| compound | symmetry | system | functional | result |
|---|---|---|---|---|
| Pd₃Se₄ | C2/m | - | DFT-LDA | density 8.16 g/cm³; energy above competing phases 17 meV/atom; states at Fermi level 0.41 per eV per atom |
| TlNbSe3 | P212121 | - | r²SCAN+rVV10 | density 6.93 g/cm³; cohesive energy 4.21 eV/atom |
| half-Heusler AsCoHf | - | - | r2SCAN meta-GGA | density 10.81 g/cm³; energy above competing phases -50 meV/atom; cohesive energy 5.47 eV/atom |
| Ba₄Ir₃LiN₆ | Im3̄m | (211) surface plane | r2SCAN meta-GGA | surface energy 0.68 J/m² |